DFT results

formula; case; functional; result
Ce-substituted Pbca Hf0.5Zr0.5O2 (antipolar orthorhombic), Ce/(all cations) = 6.25%; +2% biaxial strain relative to the polar phase's (111) plane, lowest-energy orientation for this phase, one Hf15Zr15Ce2O64 SQS cell; r²SCAN+rVV10; "mean Bader charge of Ce 2.42 e; mean Bader charge of Hf 2.73 e; mean Bader charge of Zr 2.69 e; mean Bader charge of O -1.35 e"
Ce-substituted Pca2₁ ZrO2, 12.5% of cation sites; film orientation (111), 0% biaxial strain, Zr28Ce4O64 simulation cell, one quasi-random structure; r²SCAN+rVV10; "mean Bader charge of Ce 2.41 e; mean Bader charge of Zr 2.69 e; mean Bader charge of O -1.33 e"
tetragonal (P42/nmc) ZrO2 doped with 6.25 at.% Ce (cation basis); -2% biaxial strain relative to the polar phase's (111) plane, lowest-energy orientation for this phase, one Zr30Ce2O64 SQS cell; r²SCAN+rVV10; "mean Bader charge of Ce 2.42 e; mean Bader charge of Zr 2.69 e; mean Bader charge of O -1.34 e"